Computed values

Within DFT (r2SCAN), PbGaTeO6 [P-31c] is found to have a DOS(EF) of 0.24 per eV per atom. VCrAl [C2/m] was studied in DFT (r2SCAN), where its V/N equals 14.1 Å³ per atom. Li₄SmY₃S₈ [#166] was studied in DFT (r2SCAN), where its formation energy from the elements equals -2.11 eV per atom. K4GaBr7 [C2] was studied in r2SCAN+rVV10 shifted to the HSE06 gap, where its n∞ equals 1.69, its ε∞ equals 2.86, its refractive index at 589 nm equals 1.73, its Δn (long-wavelength limit) equals 0.008, its birefringence at a wavelength of 589 nm equals 0.012 and its Abbe number equals 28. Within DFT (r2SCAN), Ba₈Ni₂Cu [#12] is found to have a barium 5d density of states at the Fermi energy per eV per barium atom of 0.64, a nickel 3d density of states at the Fermi energy per eV per nickel atom of 0.16 and a copper 3d density of states at the Fermi energy per eV per copper atom of 0.038. Ba5Ga5Ge [P-6m2] was studied in DFT (r2SCAN), where its average Bader charge of Ba equals 1.09 e, its average Bader charge of Ga equals -0.66 e and its average Bader charge of Ge equals -2.14 e. Within r2SCAN+rVV10, Al₂AmCl₈ [#13] is found to have a number of electrons in occupied 3p states per Al atom of 0.8, an aluminum 3p band centre (filled states only, valence band top at zero) of -6.42 eV, a number of electrons in occupied 6d states per Am atom of 0.9, an americium 6d band centre (filled states only, valence band top at zero) of -5.72 eV, a number of electrons in occupied 5f states per Am atom of 7.0 and an americium 5f band centre (filled states only, valence band top at zero) of -0.09 eV. Within r2SCAN+U, TlCo₃O₆ [#12] is found to have an electron density-of-states effective mass of 1.9 m_e, an effective density of states in the conduction band at room temperature of 6.7e+19 cm⁻³, an energy of the next conduction band above the lowest one of 1.46 eV, a hole effective mass of 3.1 m_e, a hole density-of-states effective mass of 9.4 m_e and a valence-band effective DOS at room temperature of 7.2e+20 cm⁻³.